First-principles data

DFT-LDA run on Ba2SrSeO6 in R-3 finished: calculated smallest direct gap = 2.577 eV
PBE0 run on GeCO4 in F-43m finished: calculated smallest direct gap = 6.220 eV
HSEsol run on 2H delafossite cuprous aluminate, P = 12 GPa finished: calculated smallest direct gap = 3.787 eV
HSE06@PBE run on Tl9Sb2AsS9 in P3m1, +2% (11-20) biaxial strain finished: calculated smallest direct gap = 2.178 eV
PBE+D3(BJ) run on In4Se3S in P3m1 finished: calculated smallest direct gap = 0.447 eV
HSE06@PBE run on MgZn5O6 in Cm finished: calculated smallest direct gap = 2.927 eV
r²SCAN run on rock-salt PbSe in Fm-3m finished: calculated smallest direct gap = 0.672 eV; vs observed: smallest direct gap 0.29 eV (rocksalt, 300 K, direct)
GFN1-xTB (tight binding) run on ordered Ge0.4Si0.6C in P3m1 finished: calculated smallest direct gap = 3.537 eV
LDA (VWN) run on HfPtS4 in P2/m, +1.6% biaxial strain in the (001) plane, other dimensions held finished: calculated smallest direct gap = 0.842 eV
rSCAN run on Ge2SbBiTe5 in P3m1 finished: calculated smallest direct gap = 0.409 eV
B3LYP+D3(BJ)-ATM run on ordered Zr0.8Hf0.2O2 in R-3m finished: calculated smallest direct gap = 5.748 eV
GW (G0W0@PBE) run on ordered AlP0.75As0.25 in Amm2, uniaxial [010] strain of -1.2% finished: calculated smallest direct gap = 2.158 eV
GGA-PBEsol run on ordered Ge0.125Si0.875 in P-43m, -1.5% (001) biaxial strain finished: calculated smallest direct gap = 0.165 eV
GGA-PBEsol run on GeSi4 in R3m finished: calculated smallest direct gap = 1.207 eV
GW (G0W0@PBE) run on zincblende indium(III) phosphide, +3% biaxial strain parallel to (001), zero out-of-plane strain finished: calculated smallest direct gap = 0.728 eV; vs observed: unstrained InP (zinc blende, F-43m): band gap 1.34 eV (300 K)
HSE06@PBE run on GaAl2BP4 in Pm, -2% (001) biaxial strain finished: calculated smallest direct gap = 1.698 eV